Formula	Space group	System	Method	Remark	Energy of formation [eV]
CaYPd6	P-6m2	neutral Pd vacancy (VPd) (site 1 of 2), 24-atom cell, chemical potentials of the pure elements	GGA-PBEsol	-	1.20
Ti3SiO8	P2/m	neutral Ti antisite on the Si site (TiSi), 48-atom cell, chemical potentials of the pure elements	r2SCAN+D3(BJ)	-	-1.51
GaAlBi2	R3m	neutral Ga vacancy (VGa), 28-atom cell, chemical potentials of the pure elements	PET-MAD-S 1.6 (machine-learned potential)	-	1.51
InCu3O2	Pccm	neutral O vacancy (VO), 24-atom cell, chemical potentials of the pure elements	vdW-DF	doubtful: it includes the strain energy of another functional's geometry	2.03
WTiMo2S8	Imm2	neutral Ti antisite on the Mo site (TiMo), 24-atom cell, chemical potentials of the pure elements	PET-OMat-S (machine-learned potential)	doubtful: it includes the strain energy of another functional's geometry	-0.43
LaAuS2	Pc	neutral S interstitial (S_{i}), 32-atom cell, chemical potentials of the pure elements	r2SCAN+D4	-	-0.01
PdCu3	P6_3/mmc	neutral Cu vacancy (VCu), 24-atom supercell, Pd-rich conditions	rev-vdW-DF2	doubtful: it includes the strain energy of another functional's geometry	0.99
V6WMo	P4/mmm	neutral vanadium vacancy (Vac_{V}) (site 2 of 3), 32-atom cell, chemical potentials of the pure elements	r2SCAN+SOC	doubtful: it includes the strain energy of another functional's geometry	3.04
AgNO3	R-3c	neutral O vacancy (VO), 30-atom cell, chemical potentials of the pure elements	BEEF-vdW	doubtful: it includes the strain energy of another functional's geometry	1.01
PtSiSb	Pbca	neutral Sb antisite on the Pt site (SbPt), 24-atom cell, chemical potentials of the pure elements	r²SCAN	-	4.42
ScPt5P	P4/mmm	neutral Sc antisite on the Pt site (ScPt) (11-fold site), 28-atom cell, chemical potentials of the pure elements	BEEF-vdW	-	-0.54
Mo3Zn	Pm-3n	neutral Mo vacancy (VMo), 32-atom supercell, Mo-rich conditions	HSE06	doubtful: it includes the strain energy of another functional's geometry	3.38
Ta6MoC7	C2/m	neutral Ta vacancy (VTa) (site 1 of 3), 42-atom cell, chemical potentials of the pure elements	HSE06	doubtful: it includes the strain energy of another functional's geometry	3.97
HfZr2N	Immm	neutral O interstitial (O_{i}), 36-atom cell, chemical potentials of the pure elements	GGA-PBEsol	-	-5.38
Sr2Cu4SnGe3	P-4m2	neutral Cu vacancy (VCu) (site 2 of 3), 30-atom cell, chemical potentials of the pure elements	GGA-PBEsol	-	1.05
V13Pd3	Amm2	neutral vanadium vacancy (Vac_{V}) (site 4 of 7), 32-atom supercell, V-rich conditions	r²SCAN	-	2.96
In4GaAl3Sb8	R3m	neutral Ga antisite on the In site (GaIn) (site 1 of 2), 32-atom cell, chemical potentials of the pure elements	r²SCAN	-	0.03
FeRhNi6	P4/mmm	neutral Fe vacancy (VFe), 32-atom cell, chemical potentials of the pure elements	r²SCAN	-	1.89
Y3RhGe3	P-1	neutral Ge vacancy (VGe) (next to 1 Ge, 1 Rh and 7 Y), 28-atom cell, chemical potentials of the pure elements	r2SCAN+rVV10+SOC	doubtful: it includes the strain energy of another functional's geometry	3.29
SrCa2WN4	Pmn2_1	neutral N vacancy (VN) (site 1 of 3), 32-atom cell, chemical potentials of the pure elements	HSE06	doubtful: it includes the strain energy of another functional's geometry	3.35
Mg3AgCu2	P4/mmm	neutral C interstitial (C_{i}), 24-atom cell, chemical potentials of the pure elements	GGA-PBEsol	-	1.77
CdZn5S6	Cm	neutral S vacancy (site 2 of 6), 24-atom cell, from the pure elements	GGA-PBEsol	-	3.21
Mg3Ni4P4	C2/m	neutral Mg vacancy (VMg) (6-fold site), 33-atom cell, chemical potentials of the pure elements	PET-OMat-S (machine-learned potential)	-	1.24
LiAgAl2S4	I-42m	neutral S vacancy, 40-atom cell, from the pure elements	HSE06	-	3.42